Simulation summary

| Crystal | Space group | Case | Functional | Remark | Ionization potential (IP) [eV] | expt. |
|---|---|---|---|---|---|---|
| CdZrF6 | Fm-3m | (001) surface, 12.7 Å film | HSEsol | - | 11.14 | - |
| NaPdO6I(11-20) surface | P312, #149 | 7.7 Å slab | DFT-PBEsol | - | 6.48 | - |
| cubic Zr2C | Fd-3m | (001) surface, 4.7 Å film | DFT (LDA) | - | 3.31 | - |
| barium triselenide (BaSe3) | Cmcm, #63 | (001)-oriented surface, 8.8 Å slab | vdW-DF3-opt1 | - | 4.51 | - |
| Cd4HgS4Se | R3m | (11-20) surface, 4.2 Å film | DFT-HSE06 | - | 6.37 | - |
| W2Se3Te | - | selenium-site sulfur (site 1 of 3) in a sheet, 8.33% S doping | DFT-r2SCAN | doubtful | 5.35 | - |
| HBiSe2O6 | Cmc2_1, #36 | isolated sheet, 3L | HLE16 | doubtful | 6.71 | - |
| Cu2InGaSe2Te2 | C2 | (100) surface, 8.8 Å film | PBEsol+D3 | - | 4.57 | - |
| CaMnCl6 | - | neutral calcium-site vacancy in a sheet, 32-atom supercell | DFT-HSE06 | - | 8.19 | - |
| NaCNS | Pnma | (110) surface, 9.6 Å film | DFT (LDA) | - | 5.24 | - |
| Ba2PN3(110) surface | Cmcm, #63 | 16.4 Å slab | DFT-HSE06 | - | 2.82 | - |
| Tl2Cu2HfS4(010) surface | C2/m, #12 | 5.6 Å slab | DFT-PBEsol | - | 4.35 | - |
| AlSiCN(11-20) surface | P3m1, #156 | 10.8 Å slab | DFT-r2SCAN | - | 5.35 | - |
| Cd5STe4(010) surface | Cm, #8 | 4.5 Å slab | N12 | - | 5.28 | - |
| CuV2F12 | - | fluorine-site oxygen (site 6 of 6) in a sheet, 8.33% O doping | DFT-PBEsol | doubtful | 8.53 | - |
| monoclinic GaTe | C2/m | sheet, 1 layer | PBE0@PBE | - | 5.66 | GaTe (C2/m): ionisation energy = 4.95 eV |